As measured, SrSe (Fm-3m) has a bulk modulus of 46.7 GPa (298 K, isothermal).
Q: What does PBEsol give for NaCl-type strontium selenide?
A: The bulk modulus is 45 GPa.

Measurements on InSb (F-43m) find a bulk modulus of 46.6 GPa (293 K).
Q: What does RPBE+D3 give for zinc-blende InSb (space group F-43m)?
A: The bulk modulus is 39 GPa.

Q: What does r2SCAN give for Ti₂Pt₂GeSi (space group P4̄m2)?
A: The bulk modulus is 173 GPa.

Q: What does PET-MAD-S 1.6+D3(BJ) (machine-learned potential) give for Al₃PAs₂ (space group Cc)?
A: The bulk modulus is 73 GPa.

Q: What does SevenNet-0 (machine-learned potential) give for SnWO₅ (space group Pm)?
A: The bulk modulus is 105 GPa.

Task: estimate the PET-MAD-S 1.6 (machine-learned potential) result for ordered Sn₀.₁Si₀.₉ (space group R3m).
Answer: bulk modulus 80 GPa

Task: estimate the PBEsol result for TlAlBi₂ (space group P4/mmm).
Answer: bulk modulus 36 GPa

Q: What does PBE give for Sr₂TiPbO₆ (space group Fm3̄m)?
A: The bulk modulus is 138 GPa.

Task: estimate the r2SCAN result for loellingite iron diarsenide.
Answer: bulk modulus 150 GPa

Q: What does CHGNet 0.3.0 (machine-learned potential) give for ordered Mg₀.₇₅Cd₀.₂₅ (space group Pm3̄m) (constrained to the Mg₃Tm lattice)?
A: The bulk modulus is 22 GPa.

Task: estimate the SevenNet-0 (machine-learned potential) result for Sr₂CuAsO₆ (space group Fm3̄m).
Answer: bulk modulus 119 GPa

Q: What does MACE-MPA-0 (machine-learned potential) give for Fe₃Co₂Pt (space group P3̄m1)?
A: The bulk modulus is 212 GPa.